Computed values

Formula & Space group & Case & Method & Remark & Result \\
\hline
one zinc atom incorporated on the silicon sublattice of Ti$_{5}$Si$_{3}$ at 2.6 Å below the Si/Ti-terminated (0001) face & - & - & BEEF-vdW on rescaled rev-vdW-DF2 geometries & the same calculation in rev-vdW-DF2 missed its lab check on pure metals & ΔE$_{sub}$ (Zn from Zn(s), Si to Si(s)) 1.76 eV; E$_{seg}$ (vs. equivalent site 5.1 Å deep, negative when this site is preferred) -0.11 eV \\
β-Si$_{3}$N$_{4}$(0001) surface terminated with 6.0 NH$_{2}$ and 6.0 NH per nm² & - & band of the antisymmetric N-H stretch of NH2 bonded to Hf (one mode per cell) at the reacting site before the step N-Hf(NH2)(NMe2)2* + NH3 → N-Hf(NH2)2(NMe2)* + HNMe2 (earlier: Hf(NMe2)4 binds at N-H and loses NMe2 as HNMe2, then NH3 replaces the grafted group's NMe2 with NH2, releasing HNMe2), cell area 1.5 nm² & GGA-PBEsol & - & ⟨d⟩ of the stretching bonds 1.024 Å \\
tungsten (110) (clean starting surface, added chlorine coverage 1.2 nm⁻²) & - & recoil ejection of WCl from the surface, WCl kicked as a unit along the outward surface normal, shared ligands included, bound by 10 W-W and 2 Cl-W bonds, W 1.91 Å below the topmost atom, 0.85 nm² supercell, T = 0 K, one 11.95 eV recoil trajectory & r2SCAN molecular dynamics & - & WCl displacement along the outward normal at t = 175.95 fs 3.50 Å; WCl displacement along the outward normal at t = 242.75 fs 4.00 Å; WCl displacement along the outward normal at t = 349.92 fs 4.50 Å \\
gas-phase ion-pair formation e⁻ + Zr(NH2)3(NMe2) → Zr(NH2)3⁺ + NMe2⁻ + e⁻ & - & - & CCSD(T)//ωB97X-D3(BJ) & not checked against measurements & thermodynamic threshold energy at 0 K 9.13 eV \\
amorphous In-Ga mixed oxide with a molar In-to-Ga ratio of 1:2 & - & O atom (neighbours Ga at 1.82 Å (which has 4 O), Ga at 1.84 Å (4 O); 3.78 Å from the defect) at an O vacancy (charge 0; the missing O was bonded to 2 In and 1 Ga; nearest metals In at 1.6 Å, Ga at 1.8 Å, In at 2.7 Å, Ga at 3.0 Å and Ga at 3.3 Å) & r2SCAN ΔSCF & not checked against measurements; a learned potential made the glass & E$_{B}$(O 1s) − ⟨E$_{B}$(O 1s, defect-free film)⟩ -0.22 eV \\
Al/Pd(111) (single adatom, B step, triangular microfacet) & - & - & transition-state theory on r2SCAN+rVV10 with PBEsol's prefactor & this method missed its lab check on barriers; the adatom is metastable, as it's lower once it enters or rearranges the surface; the slab's magnetism may be an artefact & rate constant k(25 °C) per path for hops along the step's lower edge 1e+07 s⁻¹; rate constant k(100 °C) per path for hops along the step's lower edge 1.3e+08 s⁻¹; rate constant k(250 °C) per path for hops along the step's lower edge 2.5e+09 s⁻¹; rate constant k(400 °C) per path for hops along the step's lower edge 1.2e+10 s⁻¹ \\
magnesium monoxide (MgO) & Fm$\bar{3}$m & Na-on-Mg substitution, charge 0, spin 1/2, about Cs symmetry, nucleus: Na with 6 O at 2.17 to 2.23 Å, part of the defect, 2.23 Å from the atom with the most spin & r2SCAN on HSE06 geometries & HSE06, which gave the structure, may spread the hole too far; its structure isn't quite that of the measured centre & C$_{Q}$(²³Na) 0.88 MHz; integrated spin magnetization in the atom's Voronoi volume 0.002 electrons \\
the aqueous cleavage of the Si-Si bond of SiHF-Si on an edge of a ten-atom cage cut from silicon and capped with H, as on a (100) face (a cluster model of silicon) by acid hydrolysis with H3O⁺ & - & 3 further explicit waters, etchant at 1 mol/L, a second alternative to the lowest path found, associative path & ωB97M-V/SMD//B3LYP-D4 & this method missed its lab check; rough, as a constrained structure stands in for a saddle; probably too high, as the hydronium must stay beside the bond & Δ‡G at 25 °C (greatest increase from the reactants or any preceding local minimum) 153.6 kJ/mol \\
insertion SiH$_{3}$N(CH$_{3}$)$_{2}$(g) + GeH$_{2}$(g) → CH$_{3}$N(CH$_{3}$)SiH$_{2}$GeH$_{3}$(g) & - & - & PW6B95-D3(BJ)//ωB97X-D3(BJ) & the same calculation in ωB97M-V missed its lab check on activation energies; part of the path wasn't followed, so the barrier may be higher & relative enthalpy ΔH of the singlet TS at 298 K (separated reactants as zero) -65.1 kJ/mol \\
first intermediate in the aqueous cleavage of the Si-Si bond of Si(OH)$_{3}$-SiH$_{2}$F (a cluster model of silicon) by OH⁻ & - & 3 further explicit waters, etchant at 1 mol/L, associative path; at this point: adduct & ωB97M-V/SMD//B3LYP-D4 & - & WBI(Si–Si_leaving) 0.83; IAO charge on the central Si atom 1.52 e; IAO charge on the leaving Si 0.74 e \\
amorphous In-Ga mixed oxide with a molar In-to-Ga ratio of 3:1 & - & In atom (bonded to 6 O; 3.48 Å from the defect) at an O vacancy holding one H (charge +1; as H on metal; the missing O was bonded to 3 In and 1 Ga; nearest metals In at 2.0 Å, In at 2.1 Å, Ga at 2.1 Å, In at 2.7 Å and Ga at 3.7 Å) & r²SCAN & not checked against measurements; a learned potential made the glass; without the cell's charged background, about 0.2 eV higher per unit of positive charge; with the core hole its sign may differ & initial-state In 1s core-level binding energy shift relative to the In average in the defect-free film -0.19 eV; initial-state In 1s core-level shift (CLS) from the same atom's binding energy in the pristine structure 0.02 eV \\
the aqueous cleavage of the Si-Ge bond of Si(OH)F2-GeH3 (a cluster model of SiGe) by OH⁻ & - & 3 further explicit waters, etchant at 1 mol/L, associative path & r2SCAN-D4/SMD//B3LYP-D4 & this method missed its lab check & complexation free energy at 25 °C (reactant complex minus separated reactants) -35.9 kJ/mol; free energy of TS1 with respect to the isolated reactants at 25 °C (Si–O formation with 2 H transfers) 7.4 kJ/mol; ΔG(INT1, adduct) at 25 °C relative to separated reactants -51.5 kJ/mol; ΔG‡(TS2) with respect to the separated reactants for Si–Ge bond scission at 25 °C -23.2 kJ/mol; Gibbs free energy change at 25 °C from the separated reactants to the second intermediate, with the bond broken and a new group bonded to the central atom -56.0 kJ/mol; relative Gibbs energy of the third transition state (hydrogen transfer, 25 °C, separated reactants = 0) -58.0 kJ/mol \\
amorphous Ga-Zn oxide (Ga:Zn = 1:1) & - & O atom (bonded to 2 Ga and 1 Zn; 3.17 Å from the defect) at an O vacancy holding one H (charge +1; as H on metal; the missing O was bonded to 2 Ga and 1 Zn; nearest metals Ga at 1.8 Å, Zn at 2.0 Å, Ga at 3.1 Å, Ga at 3.5 Å and Zn at 3.6 Å) & HSE06 on r2SCAN geometries & such values missed their lab check; a learned potential made the glass & ¹⁷O quadrupolar coupling constant C_Q 4.89 MHz \\
interstitial C at the coincidence interface of B20 CoSi(001) with TiN(001) & - & one solute per 0.77 nm² of interface, lattice-matched at 4:9 surface cells with a 0° twist, mismatch strain of -2.4% and -2.4% taken up by TiN & r²SCAN & this method missed its lab check; an idealized interface, with no sites tried inside the TiN; r2SCAN probably overstates its magnetism; the host has moments that may be an artifact; the interface was relaxed in a higher electronic state & solute-induced change in the work of separation per solute atom in the Rice-Wang model, solute on the TiN side after fracture (negative = embrittling) 0.90 eV; change in interfacial work of separation ΔW$_{sep}$ per area, solute on the TiN side after fracture 0.19 J m⁻² \\
the reaction Ti(CH3CH(CH3)O)* → Ti* + CH3CH(CH3)O* on Si/Ti-terminated C54-TiSi2(131) (axes a < b < c) & - & - & harmonic transition-state theory on r2SCAN+rVV10//rev-vdW-DF2 & the same calculation in rev-vdW-DF2 missed its lab check on barriers & log10 of the rate constant of the forward reaction in s⁻¹ at 200 °C 4.9; log10 of the rate constant of the forward reaction in s⁻¹ at 300 °C 6.3; log10 of the rate constant of the forward reaction in s⁻¹ at 400 °C 7.3; log10 of the reverse reaction rate per site in s⁻¹ at unit coverages and 300 °C 12.1 \\
amorphous In-Ga-Zn-O (In:Ga:Zn = 4:1:1) & - & O atom (bonded to 4 In; 2.75 Å from the defect) at interstitial H (charge -1; as a hydroxyl; nearest metals Zn at 2.5 Å, In at 2.5 Å, In at 2.7 Å, In at 2.8 Å and In at 3.0 Å) & LAK on r2SCAN geometries & such values missed their lab check; a learned potential made the glass; metals trap two of the electrons, and in HSE06 such forms are almost never as stable as charge +1; includes a lasting rearrangement of the glass & ¹⁷O quadrupolar coupling constant C_Q -1.41 MHz \\